MgTi2O4 (R3m), Se substituting for O (site 4 of 4), 1 in 16 by HSEsol => density of states N(E) averaged over approximately EF ± 0.4 eV 0.236 states/eV per atom
Co3Ag(11-20) surface (No. 187), thickness t = 5.2 Å by PBEsol => magnetic moment per atom 1.3 Bohr magnetons per atom
Zr2Ge (No. 140) by AM05 (remark: doubtful: it includes the strain energy of another functional's geometry) => ΔEf -0.8 eV atom⁻¹
MgCu6Zn6 (P6/mmm), (10-11) surface, 11.4 Å film by r²SCAN => avg. NN distance rNN 2.499 angstrom, distance between the top and bottom atomic planes of the slab 10.17 angstrom, minimum interatomic distance 2.382 angstrom
Hf3ZrBi2P2 (P3m1) by PET-OMat-S (machine-learned potential) => ΔEf -0.8 eV atom⁻¹
Sc12TiIn3 (P4/mmm), neutral O interstitial, 32-atom cell by PBEsol+DMFT => largest lasting magnetic moment of any d shell in the paramagnetic regime 0.513 μ_B, maximum short-time (τ = 0) d-shell moment 1.771 μ_B
La3Pt2Si4 (C2/m), neutral La-on-Pt antisite, 27-atom cell by rSCAN => density of states N(E) averaged over approximately EF ± 0.4 eV 0.524 states/eV per atom
Ti2Ag (I4/mmm), (101) surface, 8.4 Å film by HISS => calculated band gap 0.0 eV
Fe4Pt3Ni (P4/mmm), (110) surface, 7.5 Å film by PBEsol => avg. NN distance rNN 2.525 angstrom, distance between the top and bottom atomic planes of the slab 5.683 angstrom, minimum interatomic distance 2.355 angstrom
BWO (No. 41) by HSEsol => calculated band gap 3.0 eV
NiAgBi2 (No. 164) by PET-OMat-S (machine-learned potential) => K0 64 GPa
Sc3Ag2Ga4 (No. 12) by PBEsol => elastic Debye temperature θD 365.1 K
NbSe2I2 (No. 12), atomically thin sheet, 1 ML by TASK => electron affinity 3.7 eV
CaSb3 (No. 12), neutral antimony interstitial, Sb-rich limit, 32-atom supercell by optB88-vdW (remark: doubtful: it includes the strain energy of another functional's geometry) => formation energy E_f 1.7 eV
SrMgPtGa2(100) surface (No. 44), thickness t = 4.4 Å by r²SCAN => surface energy σ 0.9 J/m²
Pb2FeBiO6 (No. 12) by r²SCAN (remark: not the ground state) => magnetic moment per atom 0.3 Bohr magnetons per atom
LiTaCoGa(110) surface (No. 216), thickness t = 4.1 Å by r²SCAN => avg. NN distance rNN 2.500 angstrom, distance between the top and bottom atomic planes of the slab 4.612 angstrom, minimum interatomic distance 2.334 angstrom
Hg5S2Se3 (No. 8) by r²SCAN (remark: doubtful) => ΔEf -0.2 eV atom⁻¹
Au8Sb, (110) film, about 13 Å thick, with Pd for the outermost Au by PBEsol => density of states N(E) averaged over approximately EF ± 0.2 eV 0.380 states/eV per atom
cubic scandium(III) oxide (No. 206), strontium-for-scandium substitution (site 1 of 2), substituted fraction x = 1/16 by r²SCAN => a-axis length 9.925 angstrom, average of the 6 shortest interatomic distances from the doping site 2.406 angstrom, volume change per atom 2.735 %
Ti5Ru4Al (No. 123) by PET-MAD-S 1.6 (machine-learned potential) => elastic constant C44 71.94 GPa, Poisson's ratio (Voigt–Reuss–Hill average) 0.273, polycrystalline longitudinal elastic wave velocity vl 5.895 km/s, transverse acoustic velocity vT in polycrystalline form 3.295 km/s, elastic Debye temperature θD 444.4 K
silver orthoarsenate (No. 2), sulfur-for-oxygen substitution (2-fold site), substituted fraction x = 1/16 by PBEsol+D3(BJ) => calculated highest occupied to lowest unoccupied eigenvalue gap 0.110 eV
Y2Ag2Te3S (Cm) by r²SCAN => theoretical density 6.055 g cm⁻³, avg. NN distance rNN 2.785 angstrom, a-axis length 9.588 angstrom, lattice parameter b 10.33 angstrom, c-axis lattice parameter 4.479 angstrom, β (conventional cell) 91.03 degrees
VPd11(010) surface (No. 65), thickness t = 17.4 Å by MACE-MPA-0 (machine-learned potential) => surface energy σ 1.5 J/m²